formula  symmetry  theory  result
C16H12ClNO2S  Cc  r2SCAN+rVV10 shifted to the HSE06 gap  real part of the refractive index for E ∥ b at 589 nm 1.94; real part of the refractive index for E ∥ a at 589 nm 2.12; refractive index n_c at 589 nm 2.51
hexagonal ZrScCS  No. 186  r²SCAN  ⟨V_Bader⟩(Sc) 9.9 Å^3; ⟨V_Bader⟩(Zr) 12.5 Å^3; ⟨V_Bader⟩(C) 16.7 Å^3; ⟨V_Bader⟩(S) 22.5 Å^3
tetragonal CdAcSbO  No. 129  r²SCAN  basal-plane hole effective mass 0.25 mₑ; hole mass parallel to the c-axis 1.9 mₑ
rhombohedral LiPb2MnO6 (lithium lead manganese oxide)  No. 146  r²SCAN  number of 2p electrons per oxygen atom in filled states 4.9; oxygen 2p band centre (filled states only, Fermi level at zero) -3.56 eV
orthorhombic NiLiAsO4  No. 74  HSE  largest magnitude of the magnetisation integrated over one Ni-centred atomic sphere 1.72 μ_B
cubic Mn2AuS4 (manganese gold sulfide)  No. 227  r²SCAN  modulus of rigidity 18.3 GPa; elastic modulus 51.3 GPa; Poisson coefficient 0.40; volumetric mass density 5.50 g/cm^3; bulk modulus B 86.1 GPa; universal elastic anisotropy index 4.1
tetragonal Ba2HfS4 (barium hafnium sulfide)  No. 139  HSE  calculated min. direct gap 1.78 eV; calculated E_g (with SOC) 1.62 eV; calculated direct gap E_g,dir with spin-orbit coupling included 1.70 eV
monoclinic Y6C3TeS2  No. 12  r²SCAN  DOS at E_F with SOC 0.018 per eV per atom